First-principles data

formula & symmetry & system & method & density of states within about 0.2 eV of the Fermi energy [states/eV per atom] \\
\hline
HfSe & P-6m2 & (11-20) surface, 8.7 Å film & WC & 0.637 \\